Calculated properties

We ran r2SCAN meta-GGA on a neutral missing Ru atom in RuRh2Pt6 (C2/m) (simulation box of 36 atoms) and found that its average DOS within approximately ±0.4 eV of the Fermi level is 1.386 states/eV per atom.

We ran optB86b-vdW on a La substitutional on Ca in Ca2RhAl3 (R-3m) (1 out of 8) and found that its average DOS within approximately ±0.4 eV of the Fermi level is 0.538 states/eV per atom.

When the (11-20) face of MnSe (manganese monoselenide) (P63/mmc) (film thickness 7.5 Å) is calculated with r2SCAN meta-GGA (remark: not the ground state), the average DOS within approximately ±0.4 eV of the Fermi level is 0.493 states/eV per atom, the spin polarisation in the vicinity of the Fermi level is 29.78 % and the max. atomic spin moment ms is 4.194 μB.

We ran HSE06 hybrid DFT on a Sn substitutional on Mo in Cr3Si-type Mo3Al (1 out of 24) and found that its average DOS within approximately ±0.4 eV of the Fermi level is 0.385 states/eV per atom.

When a neutral missing As atom in GaB2As2Sb (Cm) (simulation box of 30 atoms) is calculated with r2SCAN meta-GGA (remark: doubtful: a label or description may not fit the structure that was computed), the average DOS within approximately ±0.4 eV of the Fermi level is 0.143 states/eV per atom.

When CoGa2 (Fm-3m) is calculated with r2SCAN meta-GGA, the average DOS within approximately ±0.4 eV of the Fermi level is 0.601 states/eV per atom.

When a Pd substitutional on Pt in Ba6PtNi (P-31c) (1 out of 4) is calculated with r2SCAN meta-GGA, the average DOS within approximately ±0.4 eV of the Fermi level is 0.839 states/eV per atom.

When a neutral H interstitial in GdCu2O4 (I41/a) (simulation box of 28 atoms) is calculated with DFT (PBEsol), the average DOS within approximately ±0.4 eV of the Fermi level is 0.377 states/eV per atom, the spin polarisation in the vicinity of the Fermi level is 10.23 %, the total spin moment ms of the cell is 30.91 μB and the max. atomic spin moment ms is 6.888 μB.

We ran HSE06 hybrid DFT on a neutral missing Ag atom in Ni4AgAl5 (P4/mmm) (simulation box of 40 atoms) and found that its average DOS within approximately ±0.4 eV of the Fermi level is 0.263 states/eV per atom.

We ran rVV10 on TaMoS3Se (P3m1) and found that its average DOS within approximately ±0.4 eV of the Fermi level is 0.371 states/eV per atom.

We ran DFT (PBEsol) on IrPdCuGa (F-43m) and found that its average DOS within approximately ±0.4 eV of the Fermi level is 0.432 states/eV per atom.

We ran LDA+U+SOC on Y2Pd6In (P-3m1) and found that its average DOS within approximately ±0.4 eV of the Fermi level is 0.386 states/eV per atom.

When a Zn substitutional on Cu in CuSn2S4 (I41/amd) (1 out of 4) is calculated with OFR2, the average DOS within approximately ±0.4 eV of the Fermi level is 0.405 states/eV per atom.

When a neutral missing Al atom (site 1 of 3) in Sr2CaAg2Al7 (C2/m) (simulation box of 36 atoms) is calculated with r2SCAN+D4, the average DOS within approximately ±0.4 eV of the Fermi level is 0.408 states/eV per atom.

When NbRu (P4/mmm) is calculated with MS2, the average DOS within approximately ±0.4 eV of the Fermi level is 1.113 states/eV per atom.

When a Si substitutional on Ru in orthorhombic ruthenium diboride (1 out of 8) is calculated with DFT (PBEsol), the average DOS within approximately ±0.4 eV of the Fermi level is 0.262 states/eV per atom.

We ran MVS on neutral antisite Cr on the Ti sublattice (site 2 of 2) in Ti4VCrN6 (C2/m) (simulation box of 24 atoms) and found that its average DOS within approximately ±0.4 eV of the Fermi level is 0.452 states/eV per atom, its spin polarisation in the vicinity of the Fermi level is 16.73 %, its total spin moment ms of the cell is 9.837 μB and its max. atomic spin moment ms is 2.698 μB.

We ran HSE12 on BaCu2Al3 (Cmcm) and found that its average DOS within approximately ±0.4 eV of the Fermi level is 0.199 states/eV per atom.

When Mn substituting for Pt in NiAs-type PtSn (P63/mmc) (6.25% Mn) is calculated with r2SCAN+rVV10, the average DOS within approximately ±0.4 eV of the Fermi level is 0.376 states/eV per atom, the spin polarisation in the vicinity of the Fermi level is -5.05 %, the total spin moment ms of the cell is 3.159 μB and the max. atomic spin moment ms is 3.617 μB.

We ran HSE06 hybrid DFT on a neutral F interstitial in BaO2F (R3m) (32-atom cell) (remark: doubtful: the cells may be in different spin or electronic states, so their differences needn't come from the stated change) and found that its average DOS within approximately ±0.4 eV of the Fermi level is 0.316 states/eV per atom.

When a neutral missing In atom (site 3 of 5) in La2CuIn7 (P4mm) (simulation box of 30 atoms) is calculated with optB88-vdW, the average DOS within approximately ±0.4 eV of the Fermi level is 0.433 states/eV per atom.

We ran DFT (PBEsol) on a neutral missing Ti atom in TiTaNb2C3 (R3m) (simulation box of 28 atoms) and found that its average DOS within approximately ±0.4 eV of the Fermi level is 0.391 states/eV per atom.

When a neutral Mo vacancy in NbMoCo4 (R-3m) (36-atom cell) is calculated with r2SCAN meta-GGA, the average DOS within approximately ±0.4 eV of the Fermi level is 1.087 states/eV per atom, the spin polarisation in the vicinity of the Fermi level is -19.57 %, the total spin moment ms of the cell is 44.85 μB and the max. atomic spin moment ms is 1.886 μB.

When a vanadium substitutional on Ti (next to 8 Ru) in Ti3Nb2Ru6Al (Pmm2) (1 out of 6) is calculated with HSE06 hybrid DFT (remark: doubtful: the average over energy may be far from the value at the Fermi level itself, and can even change the other way), the average DOS within approximately ±0.4 eV of the Fermi level is 0.269 states/eV per atom.

We ran r2SCAN meta-GGA on a Sn substitutional on Ga in V3GaC2 (P63/mmc) (1 out of 8) and found that its average DOS within approximately ±0.4 eV of the Fermi level is 0.546 states/eV per atom.

When Sb substituting for Te (site 2 of 3) in a sheet of Hf2TaS3Te3 (1 in 9) is calculated with DFT (PBEsol), the average DOS within approximately ±0.4 eV of the Fermi level is 0.388 states/eV per atom.

We ran r2SCAN+SOC on Nb substituting for Pd in TiPdGe (P31m) (1 in 9) (remark: doubtful: the average over energy may be far from the value at the Fermi level itself, and can even change the other way) and found that its average DOS within approximately ±0.4 eV of the Fermi level is 0.559 states/eV per atom.

When the neutral Hf self-interstitial in Hf4ZrC5 (I4/mmm) (simulation box of 50 atoms) is calculated with r2SCAN meta-GGA, the average DOS within approximately ±0.4 eV of the Fermi level is 0.151 states/eV per atom.

When a nanosheet of SnGeTe3 is calculated with r2SCAN+SOC (remark: doubtful: the average over energy may be far from the value at the Fermi level itself, and can even change the other way), the average DOS within approximately ±0.4 eV of the Fermi level is 0.379 states/eV per atom.

When Ni substituting for Co in SrY3Co (R-3m) (1 in 7) is calculated with HSE03, the average DOS within approximately ±0.4 eV of the Fermi level is 1.113 states/eV per atom.

When a neutral As vacancy (site 2 of 3) in Ba2MgCu3As4 (P-4m2) (30-atom cell) is calculated with r2SCAN+rVV10+SOC, the average DOS within approximately ±0.4 eV of the Fermi level is 0.195 states/eV per atom.

We ran r2SCAN+SOC on LaIrAl6 (P4/mmm) and found that its average DOS within approximately ±0.4 eV of the Fermi level is 0.314 states/eV per atom.